monoclinic Sc6AlGaSi4 (space group C2/m, no. 12) (ε_biax = -1.6% in the (001) plane) was studied in r2SCAN meta-GGA, where its longest distance from Al to its first shell of neighbours equals 2.811 Å and its strain normal to the (001) plane equals 0.413 %.

Within r2SCAN meta-GGA, orthorhombic Al2In2N2PAs (space group Pmm2, no. 25) (ε_biax = +1% in the (100) plane) is found to have a longest distance from Al to its first shell of neighbours of 1.998 Å and a strain normal to the (100) plane of -0.798 %.

orthorhombic ScGaAl2N4 (space group Cmmm, no. 65) was studied in HSE06 hybrid DFT, where its longest distance from Al to its first shell of neighbours equals 2.108 Å.

TiSi2-type RuAl2 (ε_biax = +0.5% in the (100) plane) was studied in r2SCAN meta-GGA, where its longest distance from Al to its first shell of neighbours equals 2.738 Å and its strain normal to the (100) plane equals -0.247 %.

orthorhombic GaAl2N3 (space group Immm, no. 71) was studied in r2SCAN meta-GGA, where its longest distance from Al to its first shell of neighbours equals 2.054 Å.

orthorhombic Co2PtNiAlSi (space group I212121, no. 24) (ε_biax = -1% in the (100) plane) was studied in r2SCAN meta-GGA, where its longest distance from Al to its first shell of neighbours equals 2.432 Å and its strain normal to the (100) plane equals 1.008 %.

Within r2SCAN meta-GGA, orthorhombic InAlAsSb (space group Pmm2, no. 25) (at 1 gigapascals) is found to have a longest distance from Al to its first shell of neighbours of 2.641 Å and a change in volume of -1.678 %.

monoclinic InGaAlN3 (space group Cm, no. 8) (ε_biax = +0.8% in the (010) plane) was studied in r2SCAN meta-GGA, where its longest distance from Al to its first shell of neighbours equals 1.922 Å and its strain normal to the (010) plane equals -0.453 %.